DFT results

- FeBaO₆I (#149): r2SCAN (remark: not the ground state) net spin moment 0.56 μB/atom
- Ga₂In₂BAs₅ (#8): MACE-MPA-0 (machine-learned potential) (remark: without LO-TO splitting) ω_max(Γ) 428 cm^-1